When the reaction RuCp2 → C10H9Ru* + H* (dissociative adsorption) on clean ruthenium (0001) surface (periodic surface cell, 1.01 nm²) is calculated with r²SCAN+rVV10, the H-C distance at the transition state (a bond that the reaction breaks) is 1.48 Å and the lower bound on the transition state's imaginary frequency is 776 cm-1. We ran r²SCAN+rVV10 on the reaction O-H* + hexyne → O-(hexyne·H)* (hexyne = 3-hexyne) on amorphous SiO2 with 4.1 OH per nm² (1.45 nm² cell) (remark: one patch of a glass that a learned potential made; the slab has a lower form) and found that its H-C distance at the transition state (a bond that the reaction forms) is 1.18 Å, its C-O distance at the transition state (a bond that the reaction forms) is 2.37 Å, its O-H distance at the transition state (a bond that the reaction breaks) is 1.55 Å, its lower bound on the transition state's imaginary frequency is 145 cm-1 and its zero-point correction to the transition-state energy (relative to the separated reactants) is -0.09 eV. We ran r²SCAN+rVV10 on the reaction N-H* + AlEt3 → N-AlEt2* + C2H6 (first ligand exchange) on NH2- and H-covered AlN(10-10), each outermost Al bearing one NH2 and each outermost N one H (periodic surface cell, 0.93 nm²) and found that its H-C distance at the transition state (a bond that the reaction forms) is 1.56 Å, its Al-N distance at the transition state (a bond that the reaction forms) is 2.01 Å, its N-H distance at the transition state (a bond that the reaction breaks) is 1.18 Å, its Al-C distance at the transition state (a bond that the reaction breaks) is 2.32 Å and its lower bound on the transition state's imaginary frequency is 885 cm-1. When the reaction O-H* + Ru(PhEt)(Et-chd) → O-Ru(Et-chd)(PhEt·H)* (Ru(PhEt)(Et-chd) = (1-ethyl-1,4-cyclohexadiene)(ethylbenzene)ruthenium) on Cu2O(100) with 5.6 bridging OH per nm² (a model of copper's native oxide) (1.43 nm² cell) is calculated with r²SCAN+rVV10, the H-C distance at the transition state (a bond that the reaction forms) is 1.34 Å, the Ru-O distance at the transition state (a bond that the reaction forms) is 2.24 Å, the O-H distance at the transition state (a bond that the reaction breaks) is 1.30 Å and the lower bound on the transition state's imaginary frequency is 1154 cm-1. When the reaction O-H* + AlMe3 → O-AlMe2* + CH4 (AlMe3 = trimethylaluminium) on a-Al2O3 (7.2 OH/nm²) (simulation cell cross-section 1.11 nm²) is calculated with r²SCAN+rVV10 (remark: one patch of a glass that a learned potential made; the slab has a lower form), the H-C distance at the transition state (a bond that the reaction forms) is 1.40 Å, the Al-O distance at the transition state (a bond that the reaction forms) is 3.12 Å, the O-H distance at the transition state (a bond that the reaction breaks) is 1.27 Å, the Al-C distance at the transition state (a bond that the reaction breaks) is 2.11 Å, the lower bound on the transition state's imaginary frequency is 1044 cm-1 and the zero-point correction to the transition-state energy (relative to the separated reactants) is -0.01 eV. We ran r²SCAN+rVV10 on the reaction N-H* + AlMe2(OiPr) → N-AlMe(OiPr)* + CH4 (first ligand exchange) on Si(100)-(2×1) with one Si–NH2 and one Si–H on every dimer (same-side NH2 ordering along the row) (slab area 1.18 nm² per cell) and found that its H-C distance at the transition state (a bond that the reaction forms) is 1.44 Å, its Al-N distance at the transition state (a bond that the reaction forms) is 1.90 Å, its N-H distance at the transition state (a bond that the reaction breaks) is 1.34 Å, its Al-C distance at the transition state (a bond that the reaction breaks) is 2.15 Å and its lower bound on the transition state's imaginary frequency is 1390 cm-1. When the reaction O-H* + HfCpCl3 → O-HfCl3* + CpH (HfCpCl3 = trichloro(cyclopentadienyl)hafnium) on amorphous MoO3 with an OH density of 4.1 nm⁻², as a model of native Mo oxide (simulation cell cross-section 1.46 nm²) is calculated with r²SCAN+rVV10 (remark: one patch of a glass that a learned potential made), the H-C distance at the transition state (a bond that the reaction forms) is 1.34 Å, the Hf-O distance at the transition state (a bond that the reaction forms) is 2.22 Å, the O-H distance at the transition state (a bond that the reaction breaks) is 1.31 Å and the lower bound on the transition state's imaginary frequency is 1065 cm-1. When the reaction NH3(g) + CH3* → NH2* + CH4(g) (exchange with a surface group; the molecule's H atom bonds to the surface group's C atom, and the rest of the molecule stays on the surface) at a surface Ga atom on otherwise H-covered GaN(0001), with one Al atom in the nearest like top site that isn't bonded to the site (H on three top atoms in four, a neighbouring Ga bears H, 1.05 nm² cell) is calculated with r²SCAN+rVV10, the H-C distance at the transition state (a bond that the reaction forms) is 1.26 Å, the N-H distance at the transition state (a bond that the reaction breaks) is 1.56 Å, the Ga-C distance at the transition state (a bond that the reaction breaks) is 2.24 Å and the lower bound on the transition state's imaginary frequency is 793 cm-1. We ran r²SCAN+rVV10 on the reaction N-H* + HfCp2Cl2 → N-Hf(C5H5)Cl2* + CpH (HfCp2Cl2 = dichlorobis(cyclopentadienyl)hafnium) on non-crystalline Si3N4 with 4.3 surface NH2 and 4.3 surface NH per square nanometer (simulation cell cross-section 1.16 nm²) (remark: one patch of a glass that a learned potential made; the slab has a lower form) and found that its H-C distance at the transition state (a bond that the reaction forms) is 1.30 Å, its Hf-N distance at the transition state (a bond that the reaction forms) is 2.18 Å, its N-H distance at the transition state (a bond that the reaction breaks) is 1.47 Å and its lower bound on the transition state's imaginary frequency is 879 cm-1. We ran r²SCAN+rVV10 on the reaction O-H* + Ru(EtCp)(dmpd) → O-Ru(dmpd)* + EtCpH (Ru(EtCp)(dmpd) = (2,4-dimethylpentadienyl)(ethylcyclopentadienyl)ruthenium) on a-TiO2 (4.1 OH/nm²) (simulation cell cross-section 1.46 nm²) (remark: one patch of a glass that a learned potential made) and found that its H-C distance at the transition state (a bond that the reaction forms) is 1.11 Å, its Ru-O distance at the transition state (a bond that the reaction forms) is 2.98 Å, its O-H distance at the transition state (a bond that the reaction breaks) is 2.03 Å and its lower bound on the transition state's imaginary frequency is 142 cm-1. We ran r²SCAN+rVV10 on the reaction C2H5* + H2O → C2H6 + OH* at a full inhibitor layer of iodoethane (bound by EtI → C2H5* + I*; 2.7 per nm²) on bare Cu(111) (1.48 nm² cell) and found that its H-C distance at the transition state (a bond that the reaction forms) is 1.54 Å, its O-H distance at the transition state (a bond that the reaction breaks) is 1.12 Å, its C-Cu distance at the transition state (a bond that the reaction breaks, shortest of 3) is 2.21 Å, its C-Cu distance at the transition state (a bond that the reaction breaks, longest of 3) is 3.14 Å, its lower bound on the transition state's imaginary frequency is 693 cm-1 and its zero-point correction to the transition-state energy (relative to the separated reactants) is -0.03 eV. When the reaction O-H* + Hf(MeCp)2Me2 → O-Hf(MeCp)2Me* + CH4 (Hf(MeCp)2Me2 = dimethylbis(methylcyclopentadienyl)hafnium) on a-Ta2O5 (4.7 OH/nm²) (simulation cell cross-section 1.27 nm²) is calculated with r²SCAN+rVV10 (remark: one patch of a glass that a learned potential made; the saddle covers only part of the step; the slab has a lower form), the H-C distance at the transition state (a bond that the reaction forms) is 1.45 Å, the Hf-O distance at the transition state (a bond that the reaction forms) is 3.47 Å, the O-H distance at the transition state (a bond that the reaction breaks) is 1.18 Å, the Hf-C distance at the transition state (a bond that the reaction breaks) is 2.35 Å, the lower bound on the transition state's imaginary frequency is 860 cm-1 and the zero-point correction to the transition-state energy (relative to the separated reactants) is -0.04 eV. We ran r²SCAN+rVV10 on the reaction O-H* + GaMe3 → O-GaMe2* + CH4 (first ligand exchange) on mixed OH- and H-terminated Ge(100)-(2×1), one of each on every dimer, OH all on one side of the dimer row (periodic surface cell, 1.28 nm²) and found that its H-C distance at the transition state (a bond that the reaction forms) is 1.45 Å, its Ga-O distance at the transition state (a bond that the reaction forms) is 2.04 Å, its O-H distance at the transition state (a bond that the reaction breaks) is 1.20 Å, its Ga-C distance at the transition state (a bond that the reaction breaks) is 2.18 Å and its lower bound on the transition state's imaginary frequency is 1216 cm-1. We ran r²SCAN+rVV10 on the reaction O-GaMe2* + H2O → O-GaMe(OH)* + CH4 (co-reactant's ligand exchange; following O-H* + GaMe3 → O-GaMe2* + CH4; the grafted Ga is bonded to one O and one OH of the surface) on hydroxylated β-Ga2O3(010) with a terminal-OH coverage of 5.8 per nm² and a bridging-OH coverage of 5.8 per nm² (periodic surface cell, 1.37 nm²) and found that its H-C distance at the transition state (a bond that the reaction forms) is 1.34 Å, its Ga-O distance at the transition state (a bond that the reaction forms) is 2.96 Å, its O-H distance at the transition state (a bond that the reaction breaks) is 1.31 Å, its Ga-C distance at the transition state (a bond that the reaction breaks) is 2.21 Å and its lower bound on the transition state's imaginary frequency is 1000 cm-1. When the reaction O-H* + ZnEt2 → O-ZnEt* + C2H6 (first ligand exchange) on a-InGaZnO4 with 6.9 OH/nm² (periodic surface cell, 1.16 nm²) is calculated with r²SCAN+rVV10 (remark: one patch of a glass that a learned potential made), the H-C distance at the transition state (a bond that the reaction forms) is 1.36 Å, the Zn-O distance at the transition state (a bond that the reaction forms) is 2.96 Å, the O-H distance at the transition state (a bond that the reaction breaks) is 1.30 Å, the Zn-C distance at the transition state (a bond that the reaction breaks) is 2.13 Å and the lower bound on the transition state's imaginary frequency is 1098 cm-1. When the reaction C6H9* + H2O → hexyne + OH* at a full inhibitor layer of 3-hexyne (bound by hexyne → C6H9* + ½ H2; 3.4 per nm²) on bare W(110) (1.48 nm² cell) is calculated with r²SCAN+rVV10, the H-C distance at the transition state (a bond that the reaction forms) is 1.50 Å, the O-H distance at the transition state (a bond that the reaction breaks) is 1.19 Å, the C-W distance at the transition state (a bond that the reaction breaks, shortest of 7) is 2.10 Å, the C-W distance at the transition state (a bond that the reaction breaks, longest of 7) is 2.42 Å, the lower bound on the transition state's imaginary frequency is 1161 cm-1 and the zero-point correction to the transition-state energy (relative to the separated reactants) is 0.00 eV.